Calculated properties

DFT-PBEsol run on hydroxylated α-Al2O3(0001) surface with 15.3 bridging OH groups per nm², band of the O-H stretch of hydrogen-bonded OH bonded to two Al (the 2nd highest in wavenumber of 3 such; 3 modes per cell) at the reacting site after the step O-H* + MoF6 → O-MoF5* + HF, computational cell 1.4 nm² in area (remark: not checked against measurements; the product may have lower forms) finished: IR intensity per cell with the field normal to the surface = 110 km/mol
HSE06 ΔSCF on r2SCAN+rVV10 geometries run on amorphous SiO2 after drying, with 1.4 free OH/nm² and exposed, strained Si centers, C atom (in C5H7O2; bonded to H and 2 C) of reacted acetylacetone (enol) (split into C5H7O2 (on Si) and H (on O)), at a coverage of 0.69/nm² (remark: its lab check passed, but had no case like this; one small patch, and a learned potential made the glass; the surface is metastable, as it has a lower form; other products may be lower) finished: BE(C 1s) relative to E_vac of the surface prior to adsorption (single-line experimental calibration) = 290.99 eV
ωB97M(2)//PBE0-D3(BJ) run on the gas-phase reaction [Hf(NEtMe)4]2 → 2 Hf(NEtMe)4 (remark: not checked against measurements) finished: enthalpy of dissociation at 298 K = 66.8 kJ mol⁻¹
optB88-vdW//rev-vdW-DF2 run on surface reaction CH2CH2I_ads → C2H4_ads + I_ads on single-crystal Ni(111) (remark: not checked against measurements) finished: surface reaction energy ΔE, each adsorbate in its own cell = -2.16 eV
scalar-relativistic PBE0 run on pair of neutral C and I atoms in vacuum, pair energy minus the sum of the isolated-atom energies, lowest state found (remark: not checked against measurements) finished: V(r = 0.2 Å) = 6047.4 eV, V(r = 0.25 Å) = 3756.9 eV, V(r = 0.3 Å) = 2473.9 eV, V(r = 0.35 Å) = 1721.6 eV, V(r = 0.4 Å) = 1248.6 eV, V(r = 0.45 Å) = 925.9 eV
transition-state theory on r2SCAN+rVV10 run on Si(100)-(2×1), with one F on each dimer atom, etch step (*Si)2(*SiF)SiF + HF(g) → (*Si)(*SiF)SiF2 + *SiH (HF breaking the Si-Si back bond; biaxially strained by -2%), 1.14 nm² cell (remark: this method missed its lab check on barriers) finished: log10(r/s⁻¹) for barrier crossing per vacant site from the gas at 1 Torr and 25 °C = -15.7, log10(r/s⁻¹) for barrier crossing per vacant site from the gas at 1 Torr and 250 °C = -7.7, log10(r/s⁻¹) for barrier crossing per vacant site from the gas at 1 Torr and 600 °C = -3.4, log10 k (k in s⁻¹, reaction from the adsorbed state, 25 °C) = -12.5, log10 k (k in s⁻¹, reaction from the adsorbed state, 250 °C) = -1.9, log10 k (k in s⁻¹, reaction from the adsorbed state, 600 °C) = 3.8
ωB97X-D3(BJ) run on the gas-phase ligand exchange Ni(CH2CHCH2)Cp + AlH3 → NiHCp + AlH2(CH2CHCH2) finished: r(Ni–C) of the reacting bond in the first reactant = 1.94 Å, Mayer's bond order for the reacting nickel-carbon bond in the first-listed reactant = 1.96, Hirshfeld charge of Ni in the first reactant = 0.10 e, R_Al–H (reacting bond in reactant 2) = 1.59 Å, Mayer bond index for the Al-H bond that reacts in the second reactant = 0.95, Hirshfeld atomic charge q(Al) in the second reactant = 0.49 e
transition-state theory with Eckart tunneling on ωB97M-V//ωB97X-D3(BJ) run on the gas-phase reaction HCl + cyclo[OSiH2OSiH2OSiH2OSiH2] → HOSiH2OSiH2OSiH2OSiH2Cl, second reactant: a molecular model of a siloxane ring of four Si; surface modeled: silica (remark: not checked against measurements; part of the path wasn't followed, so the barrier may be higher) finished: log10 rate constant (cm3 molecule-1 s-1, 100 °C, high-P limit) = -25.0, log10 rate constant (cm3 molecule-1 s-1, 200 °C, high-P limit) = -22.5, log10 rate constant (cm3 molecule-1 s-1, 300 °C, high-P limit) = -20.8, log10 rate constant (cm3 molecule-1 s-1, 400 °C, high-P limit) = -19.6
r2SCAN+rVV10 run on a free-standing (001) film of 6 cation layers cut from polar orthorhombic (Pca21) HfO2, polar axis c, with 1 × (F⁻ added on the positive face and O replaced by F on the negative face) per 26 Å² cell (remark: the same calculation in HSE06 missed its lab check; the k-mesh can miss a band edge) finished: ionisation energy from the bulk band edge (polarisation's positive face) = 6.78 eV, ionisation energy from the bulk band edge (polarisation's negative face) = 7.76 eV
r2SCAN+rVV10 run on 4H-SiC(0001) slab whose top-layer Si atoms are each capped with a single H, etch step (*C)3SiH + H(g) → (*C)2SiH2 + *C• (H• breaking the Si-C back bond, from the Si side), simulation box with 0.98 nm² in-plane area (remark: on the hexagonally stacked one of this polytype's two terraces) finished: Δμ⊥ per cell (initial surface → adsorbed products, outward positive) = 0.02 e Å
r2SCAN ΔSCF on r2SCAN+rVV10 geometries run on clean Ru(0001), C atom (in C12H10Mo; bonded to H and 2 C, and to 2 Ru of the surface) of reacted Mo(C6H6)2 (split into C12H10Mo (on Ru) and 2 × H (on Ru)), at a coverage of 0.99/nm² (remark: its lab check passed, but had no case like this; other products may be lower) finished: BE(C 1s) relative to the Fermi edge with single-line experimental calibration = 284.73 eV
LAK on r2SCAN geometries run on amorphous phase of In-Ga-Zn-O with 3:1:2 cation stoichiometry, Zn atom (bonded to 4 O; 2.46 Å from the defect) at interstitial H (charge -1; as a hydroxyl; nearest metals Zn at 2.5 Å, Ga at 2.9 Å, In at 2.9 Å, Ga at 2.9 Å and In at 3.0 Å) (remark: such values missed their lab check; a learned potential made the glass; it may ionize in a larger cell; metals trap two of the electrons, and in HSE06 such forms are almost never as stable as charge +1) finished: nuclear quadrupole coupling constant C_Q of ⁶⁷Zn = 24.8 MHz
ωB97M(2)//PBE0-D3(BJ) run on gas-phase reaction AlCl2(OMe) → AlHCl2 + HCHO (remark: not checked against measurements; the saddle lies below the separated products) finished: enthalpy of activation at 298 K (one step) = 182.2 kJ mol⁻¹
r2SCAN-D4//PBE0-D3(BJ) run on gas-phase reaction [AlMe2I]2 → 2 AlMe2I finished: enthalpy of dissociation at 298 K = 112.7 kJ mol⁻¹
ωB97M-V//ωB97X-D3(BJ) run on the gas-phase dissociation GeH2(OMe)2 → GeH2(OMe) + OCH3 (remark: not checked against measurements) finished: bond cleavage energy at 0 K = 3.81 eV
r2SCAN+rVV10 run on non-crystalline TiO2, reaction Ti-O + H2O → Ti-OH + H-O of one molecule with one Ti-O bond, in the reaction product formed at one typical 1.92 Å bond, where the attacked Ti had 6 O ligands and the departing O bound 3 Ti at 97° and 155° to that bond (remark: a learned potential made the glass; other bonds change too; the attacked bond doesn't fully break) finished: leaving-group distance d(Ti–O_lg) at the attacked Ti = 2.08 Å, internuclear distance r between the attacked titanium and the oxygen of the attacking molecule = 1.94 Å, distance d(O–H) between the molecule's O and the H being transferred = 3.24 Å, internuclear distance r from the migrating H to the leaving-group O = 0.98 Å
RPBE//rev-vdW-DF2 run on SiCl2(CH3)2* → SiCl2CH3* + CH3* on W(110) (remark: a lower path, on which other bonds change too, may exist) finished: Ea,app (from the gas-phase reactant) = 1.58 eV
transition-state theory on r2SCAN+rVV10 run on Ge(100)-(2×1):H with one H per dimer atom, reaction Ge-H* + GeH4 → Ge-GeH3* + H2, supercell area 1.28 nm², p_gas = 10 Pa (remark: this method missed its lab check on sticking probabilities; other bonds change too) finished: activation energy of the reaction from the adsorbed state, from the local Arrhenius slope at 250 °C = 1.81 eV, log10 of the prefactor of the reaction from the adsorbed state in s⁻¹ at 250 °C = 12.1, log10(k/s⁻¹) from the adsorbed state at 250 °C = -5.3, decadic logarithm of the reverse reaction rate constant, k in s⁻¹, at 250 °C = -10.7, log10 γ (γ = reaction probability per collision) at 250 °C = -18.4
ωB97X-D3(BJ) run on gaseous WF2(NH2), name: amidodifluorotungsten (remark: a ground state's spin is unsure) finished: ZPE correction = 0.805 eV, minimum harmonic frequency ω_min = 146 cm-1, harmonic wavenumber of the highest-frequency mode = 3634 cm-1
RPBE//rev-vdW-DF2 run on reaction Ni(iPr-amd)2(g) + SiH2Cl2(g) → NiSi(s) + 2 CH3CH(CH3)NCCH2(g) + 2 CH3CN(g) + C2H2(g) + 4 H2(g) + 2 HCl(g), iPr-amd: N,N'-diisopropylacetamidinate (remark: this method missed its lab check, putting depositions too far uphill) finished: reaction energy from total electronic energies = 7.02 eV, free energy of reaction, ΔGr, at 200 °C and a partial pressure of 1 bar for each gas = -0.80 eV, free energy of reaction, ΔGr, at 300 °C and a partial pressure of 1 bar for each gas = -2.16 eV, free energy of reaction, ΔGr, at 400 °C and a partial pressure of 1 bar for each gas = -3.52 eV
B2GP-PLYP-D3(BJ)//ωB97X-D3(BJ) run on process e⁻ + Si(GeH3)Cl3 → SiCl3⁻ + GeH3 (DEA, gas phase) (remark: not checked against measurements) finished: thermodynamic threshold energy at 0 K = 0.34 eV
DFT-r2SCAN run on C at the coincidence interface of Ru(0001) with N-terminated WC-type TaN(0001), one solute atom per 1.01 nm², matched at 16:13 surface cells, rotated by 13.9°, TaN strained by 2.2% and 2.2% (remark: this method missed its lab check; an idealized interface, with no sites tried inside the TaN; the fracture surfaces are metastable) finished: ΔW_sep per solute atom (Rice-Wang), solute on the Ru fracture surface, negative for embrittlement = -1.09 eV, change in work of separation per unit area (solute on the Ru fracture surface) = -0.17 J/m²
DFT-r2SCAN run on a-InGaZnO4 (cooling rate 270 K/ps), In atom (bonded to 6 O; 3.94 Å from the defect) at an O vacancy (charge +2; the missing O was bonded to 1 In, 1 Ga and 1 Zn; nearest metals Zn at 2.0 Å, In at 2.3 Å, Ga at 2.5 Å, Zn at 3.1 Å and In at 3.3 Å) (remark: such values missed their lab check, which had only other elements; a learned potential made the glass) finished: C_Q(¹¹⁵In) = 149 MHz, electric field gradient asymmetry parameter = 0.23
ωB97M-V//ωB97X-D3(BJ) run on gas-phase dissociation InF3(SMe2) → InF3 + Me2S (remark: not checked against measurements) finished: bond cleavage energy at 0 K = 1.30 eV
r2SCAN molecular dynamics run on (0001) face of graphite, one impact of a neutral 14 eV Ar atom, incidence angle 60° from the surface normal, impact parameters 1.74 and 1.03 Å to two top-layer C atoms, slab at 0 K, depth measured from the topmost host atom, positive inward (remark: one trajectory, not a mean) finished: kinetic energy of the projectile at t = 43.7 fs = 10.59 eV, kinetic energy of the projectile at t = 51.1 fs = 9.74 eV, kinetic energy of the projectile at t = 70.3 fs = 9.42 eV, kinetic energy of the projectile at t = 89.6 fs = 9.42 eV, kinetic energy of the projectile at t = 108.9 fs = 9.46 eV, kinetic energy of the projectile at t = 128.1 fs = 9.46 eV
rev-vdW-DF2 run on the reaction CH2CHCH2* + O* → CH2CCH2* + OH* on Ir(111) (remark: this method missed its lab check) finished: activation barrier from reactants adsorbed at infinite separation = 1.39 eV
DFT-r2SCAN run on zinc-blende GeSi (F-43m), Co on Si's site finished: shortest Co–Ge bond length, q = +1 = 2.32 Å, Co off-site displacement, q = +1 = 0.10 Å, shortest Co–Ge bond length, q = 0 = 2.30 Å, Co off-site displacement, q = 0 = 0.01 Å, shortest Co–Ge bond length, q = -1 = 2.30 Å, Co off-site displacement, q = -1 = 0.03 Å
r2SCAN-D4/SMD//B3LYP-D4 run on breaking of the Ge-Si bond in a cluster model of SiGe, Ge(SiH3)(OH)2-SiH3, on reaction with HF2⁻ in the aqueous phase, no further explicit waters, etchant at 1 mol/L, associative path (remark: this method missed its lab check; with so few waters the separated reactants lie too high, so the etchant seems too reactive) finished: Gibbs energy ΔG of the post-reactive complex relative to the reactants at infinite separation (25 °C) = -40.7 kJ mol⁻¹
r2SCAN + transition-state theory with r2SCAN vibrations run on Cu3Al (Pmmn), Cu vacancy, with the a axis shorter than b (remark: this method missed its lab check on diffusion in compounds) finished: log10(D_defect,a / cm² s⁻¹) at 300 °C = -9.7
DFT-PBEsol run on titanium aluminide (P4/mmm), anti-site disordering, long-range order parameter S = 0.75, with 1 fully ordered and 0 fully disordered finished: g(EF), electronic density of states per atom at the Fermi level = 0.87 states/(eV atom), excess energy per atom over the defect-free crystal = 0.058 eV atom⁻¹
r2SCAN+rVV10 run on isolated slab with 8 metal-atom layers built from bulk ferroelectric Pca21 Hf0.5Zr0.5O2 in the (110) orientation, P ∥ c, alternating Hf/Zr planes, 3 HF(ads)/37 Å² on each face (remark: not checked against measurements; sensitive to the arrangement of H) finished: absolute difference in E_vac between the top and bottom surfaces = 0.00 eV, Δ(E_vac − E_VBM) relative to the bare film (bulk VBM, mean of the two faces) = 1.75 eV
PBEsol + defect scattering theory run on titanium trialuminide (I4/mmm), H substituting for Al in an off-center position, Al site, Wyckoff position 4d, Al3Ti-type (D0_22) (remark: not checked against measurements) finished: Δρ0,avg/c in the dilute limit = 16.5 μΩ cm per at.%